| Crystal | Symmetry | System | Functional | Debye temperature derived from elastic moduli [K] |
|---|---|---|---|---|
| CrRu5 | Cmmm | - | r2SCAN | 530.8 |
| Cs3AuBr2 | I4/mmm, tetragonal | - | rev-vdW-DF2 | 103.2 |
| Ba2Ag2SeTeCl2 | P4mm, tetragonal | - | PBEsol | 176.4 |
| La2PtTe | R-3m, rhombohedral | - | rev-vdW-DF2 | 194.4 |
| Zr2TiCu | P4/mmm, tetragonal | - | r2SCAN | 338.3 |
| HfV2WN4 | Pmm2, orthorhombic | - | PBEsol | 654.5 |
| TiNi2Ga | P4/mmm | - | PBEsol | 378.8 |
| SrSnNb2O8 | C2/m, monoclinic | - | PBEsol | 317.9 |
| Sr2SbCl | R-3m, rhombohedral | - | AM05 | 194.1 |
| TaVSn2 | I4mm, tetragonal | - | PBEsol | 272.0 |
| Cd2MgS2Te | Imm2, orthorhombic | - | PBEsol | 209.0 |
| Ba3SnS4O | R3m | - | PBEsol | 185.4 |
| BaSr2Mg | P4/mmm | - | HSE06 | 147.1 |
| LaYH4 | P4/mmm, tetragonal | 1 + 1 superlattice | HSE06 | 443.4 |
| Ba3Sc2Cu2O5S2 | I4/mmm, tetragonal | - | PBEsol | 387.4 |
| ordered Mg0.4Zn0.6Se | I-4m2, tetragonal | - | WC | 241.3 |